DFT results

crystal	symmetry	method	result
Ni3Zn2Ga	P-3m1	r2SCAN meta-GGA	calculated band gap 0.0 eV
Mn5FeAs2Se2	P4mm	r2SCAN meta-GGA	density 5.64 g/cm³; energy above competing phases 166 meV/atom; cohesive energy 3.59 eV/atom; states at Fermi level 0.31 per eV per atom